r2SCAN meta-GGA predicts that LaPt2Sn2 in P21/m has a La 5d orbital occupancy per atom of 2.1, an occupied La 5d band center relative to the Fermi level of -2.54 eV, a La 4f orbital occupancy per atom of 0.2, an occupied La 4f band center relative to the Fermi level of -1.91 eV, a Pt 5d orbital occupancy per atom of 9.0 and an occupied Pt 5d band center relative to the Fermi level of -3.60 eV.
r2SCAN meta-GGA gives bixbyite-type thulium(III) sulfide a V_zz(S) of -1.43 ×10²¹ V/m², a S quadrupolar asymmetry parameter η_Q of 0.78, a magnitude of e²qQ/h at the S site of 2.40 MHz and a highest nuclear quadrupole resonance frequency of sulfur of 1.32 MHz.
r2SCAN meta-GGA gives La8CoNi2Ru in P2/m a La 5d orbital occupancy per atom of 2.2, an occupied La 5d band center relative to the Fermi level of -1.60 eV, a La 4f orbital occupancy per atom of 0.2, an occupied La 4f band center relative to the Fermi level of -1.63 eV, a Co 3d orbital occupancy per atom of 7.9 and an occupied Co 3d band center relative to the Fermi level of -1.71 eV.
r2SCAN+rVV10 predicts that NiLa2SiI2 in #156 has an electron band mass of 4.90 m₀.
r2SCAN + spin-orbit coupling gives ZnLi6I8 in #225 a valence-band spin splitting of 0.00 meV, a spin-splitting coefficient α_VB of 0.00 eV Å, a conduction-band spin splitting Δ_c of 0.00 meV and a CB spin-splitting coefficient α of 0.00 eV Å.
r2SCAN meta-GGA gives Er4RhIn in F-43m a N(E_F) of 0.42 per eV per atom.
r2SCAN meta-GGA gives Mn3VTa2 in #194 a V_zz(Ta) of -2.93 ×10²¹ V/m², a Ta quadrupolar asymmetry parameter η_Q of 0.30, a magnitude of e²qQ/h at the Ta site of 225 MHz, a highest nuclear quadrupole resonance frequency of tantalum of 47.7 MHz, a V_zz(V) of -2.51 ×10²¹ V/m² and a V quadrupolar asymmetry parameter η_Q of 0.21.
r2SCAN meta-GGA predicts that La2CrSi2 in C2/m has an E_f of -0.6 eV per atom.